Computed values

* stannite-type Cu2CdSiTe4, Rh replacing Cu (RhCu), 1 out of 8: r2SCAN lattice parameter along the a axis 6.161 Å, c-axis length 11.83 Å, average nearest-neighbor distance at the 4-coordinate dopant site 2.584 Å, change in average atomic volume 0.247 %
* Be8 O7 P1 [Cc, monoclinic], pair in the middle configuration: r²SCAN0 calculated largest gap near EF 3.932 eV, calculated ε(lowest unoccupied) − ε(highest occupied) 3.070 eV, total magnetic moment per cell 2 μB, largest on-site spin moment 0.359 μB
* Cr8 Rh1 [I4/mmm, tetragonal], (101) slab, 10.8-Å-thick slab: r²SCAN+rVV10 surface formation energy 3.7 J/m²
* Al2 Co1 Cu1 Ru2 [P4/mmm, tetragonal], (110) slab, 6.1-Å-thick slab: PBEsol degree of spin polarisation around EF -10.13 %, largest on-site spin moment 0.725 μB
* C1 Nb1 Sn1 V1 [P-3m1, trigonal], Zr replacing vanadium (Zr_{V}), 1 out of 8: PBEsol substitutional energy -0.6 eV
* Mo1 Pd2 [Cmcm, orthorhombic], (110) slab, 8.3-Å-thick slab: HSE06 calculated bandgap 0.0 eV
* 6R-TaS2, Mn replacing Ta (MnTa) (site 1 of 2), 1 out of 8: PBEsol (remark: doubtful) degree of spin polarisation around EF 4.06 %, total magnetic moment per cell 3.955 μB
* S2 Se1 Te1 W2 [Cm, monoclinic], 2D slab, 2L: r²SCAN+D3(BJ) conduction-band effective mass 0.42 m_0